When the thermal ALD process for MoSi₂ with MoBr₄ as the first precursor and SiH₃Cl as the second reactant on Si-terminated tetragonal MoSi₂(112) (doses: 10 Pa for 2 s then 100 Pa for 10 s, with 5 s purges) is calculated with a mean-field microkinetic model on r2SCAN+rVV10//rev-vdW-DF2 (worse than guessing on published processes) (remark: this model missed its lab check; growth from the precursor alone may be false; some by-products' volatility is assumed; no growth of MoSi2; that may be false, as this functional puts deposition too far uphill; not yet steady), the net growth per cycle of molybdenum at a deposition temperature of 200 °C is 0.00 atoms/nm² and the net growth per cycle of silicon at a deposition temperature of 200 °C is 0.0066 atoms/nm².
We ran DD-PBE0 on HSE06 geometries on a defect pair of a substitutional N impurity at the O site and a substitutional N impurity at the O site in monoclinic Ga₂O₃ (charge +1, spin 1/2, on the O site with 3 Ga at a mean 1.87 Å and the O site with 3 Ga at a mean 1.87 Å, about C2h symmetry, nucleus: Ga with 6 O at 1.93 to 2.08 Å, 3.74 Å from the atom with the most spin, mean of 4 alike) (remark: this charge is never the stable one) and found that its CQ(⁶⁹Ga) is 12.2 MHz and its Voronoi spin population of the atom is 0.000 electrons.
When the (103) surface of ZrAl3 (I4/mmm) (outer planes as cut: Al/Zr/Al/Zr at depths of 0.0/0.4/0.8/1.3 Å, axes: 4.0 × 4.0 × 17.3 Å) is calculated with optB88-vdW//rev-vdW-DF2 (remark: not checked against measurements), the surface formation energy (at mid-range chemical potentials) is 2.08 J/m².
When the Sb + La system (two neutral atoms in free space) (lowest electronic state found, head-on collision, by centre-of-mass energy) is calculated with scalar-relativistic PBE0 (remark: not checked against measurements), the closest-approach distance at 1 eV is 2.167 angstrom, the closest-approach distance at 3 eV is 2.079 angstrom, the closest-approach distance at 10 eV is 1.891 angstrom, the closest-approach distance at 30 eV is 1.633 angstrom, the closest-approach distance at 100 eV is 1.304 angstrom and the closest-approach distance at 300 eV is 1.015 angstrom.
We ran RPBE//rev-vdW-DF2 on the reaction Al(N(CH3)2)(CH3)2* → Al(N(CH3)2)(CH3)* + CH3* on Mo(111) (remark: the saddle has no imaginary mode on a rigid slab) and found that its forward activation barrier from the adsorbed reactant is 0.50 eV and its ETS relative to the gas-phase reactant is -1.51 eV.
We ran r2SCAN on a substitutional Ta impurity at the Si site in beta-Si₃N₄ (P6₃/m) (net spin 0 μB at charge +1 and 1 μB at charge 0) (remark: such energies were too low in their lab check) and found that its Eem for electron capture at q = +1 (vertical, if radiative) is 1.76 eV, its vertical excitation energy from the defect level to the CBM, initial charge state 0 is 3.22 eV, its classical (Franck-Condon) emission energy for radiative hole capture at charge 0 is 1.76 eV and its optical ionization energy (vertical) for hole detrapping from charge +1 is 3.23 eV.
When the gas-phase dissociative electron attachment e⁻ + Mo(MeCp)(NO) → Mo(MeCp) + NO⁻ is calculated with B2GP-PLYP-D3(BJ)//ωB97X-D3(BJ) (remark: not checked against measurements; a ground state's spin is unsure; spin-contaminated), the thermochemical threshold at 0 K is 3.29 eV.
We ran B2GP-PLYP-D3(BJ)//ωB97X-D3(BJ) on the gas-phase dissociation BH3(py) → BH3 + pyridine (py: pyridine) (remark: not checked against measurements) and found that its bond strength (BDE, 0 K) is 1.31 eV.
When near-interfacial V_O in an amorphous SiO₂/InGaZnO₄ bilayer, both layers amorphous (0.3 Å into the amorphous SiO2 from interface 1, total charge +2, reaction: H in the O vacancy + H on a nearby anion → the vacancy + H2) is calculated with HSE06 (remark: one path at one site in one model; the H2 is bound to the site; not checked against measurements), the Ea (forward) is 1.95 eV.
We ran ωB97M-V//ωB97X-D3(BJ) on gaseous Ni(MeCp)(OH)⁻ (anion of: hydroxo(methylcyclopentadienyl)nickel) and found that its 2S+1 (ground state) is 2.
We ran r2SCAN+rVV10 on single Na atom on free-standing monolayer 1H-MoSe₂ with one Se of the top layer substituted by O (where it lands from above) (remark: this method missed its lab check) and found that its Δz from the sheet mid-plane (positive upward) is 3.16 angstrom.
When Sc-doped m-Hf₀.₅Zr₀.₅O₂ (P21/c), 6.25 cat% Sc, with 1.56% compensating O vacancies (clamped to the polar phase's (001) plane at +2% biaxial strain, in its own lowest orientation, one quasi-random Hf15Zr15Sc2O63 cell) is calculated with r2SCAN+rVV10, the average effective coordination number of Sc is 6.1, the d_mean(Sc), bond length is 2.128 angstrom, the average effective coordination number of Hf is 6.6, the d_mean(Hf), bond length is 2.123 angstrom, the average effective coordination number of Zr is 6.6 and the d_mean(Zr), bond length is 2.136 angstrom.
We ran r2SCAN+rVV10 on polar orthorhombic (Pca21) ZrO2 with Ca on 3.12% of the cation sites, compensating vacancies on 1.56% of the O sites and uncompensated vacancies on 1.56% of the O sites (stress-free, one quasi-random Zr31CaO62 cell, uniform polarization reversal through the tetragonal structure) and found that its transition-state cell volume normalized per cation site is 34.04 Å3 and its computed energy gap (at the transition state) is 1.61 eV.
When a Zn atom (bonded to 4 O; 3.85 Å from the defect) at an O vacancy holding two H (charge 0; as two H on metals; the missing O was bonded to 1 In, 1 Ga and 1 Zn; nearest metals Ga at 2.2 Å, Zn at 2.2 Å, In at 2.3 Å, Zn at 3.3 Å and Zn at 3.5 Å) in a-In–Ga–Zn–O with cation ratio In:Ga:Zn = 1:3:6 is calculated with r2SCAN (remark: such values missed their lab check; a learned potential made the glass), the ⁶⁷Zn quadrupolar coupling constant C_Q is 24.0 MHz and the quadrupolar asymmetry is 0.73.
When the breaking of the Si-Ge bond in a cluster model of SiGe, SiH(GeH₃)₂-GeH₃, on reaction with HF₂⁻ in the aqueous phase (3 further explicit waters, etchant at 1 mol/L, associative path) is calculated with ωB97M-V/C-PCM//B3LYP-D4 (remark: this method missed its lab check), the ΔG_TS4 relative to the sum of the isolated reactants (transfer of 2 H, T = 25 °C) is 97.2 kJ mol⁻¹ and the Gibbs free energy of the product complex relative to the separated reactants at 25 °C is -35.7 kJ mol⁻¹.
We ran PBEsol on wurtzite-structure AlN containing 16.7 at.% zinc and 16.7 at.% zirconium relative to total cations ((0001) film at -2% biaxial strain, one quasi-random Al32Zn8Zr8N48 cell) (remark: not checked against measurements) and found that its static relative permittivity εr normal to c at constant strain is 10.60 and its clamped static relative permittivity along the c axis is 13.93.